First-principles data

Crystal	Symmetry	Theory	Result
SeBrCl3	Cc	r²SCAN+rVV10	hole mass (along b) 1.6 m_e; hole mass (at 11° from the normal to the ab plane) 1.8 m_e; hole mass (at 11° from a) 3.5 m_e
Hf3MoMn8 intermetallic	P1, triclinic	r²SCAN	log moment slope with log volume 1.71; hydrostatic bulk modulus 91.0 GPa
copper niobium oxide (CuNb2O6)	C2/m, monoclinic	r²SCAN+U	net magnetic moment 0.00 μB/atom
magnesium vanadium oxide (Mg9V10O24)	P-1, triclinic	r²SCAN+U	mean electron effective mass 5.60 m_e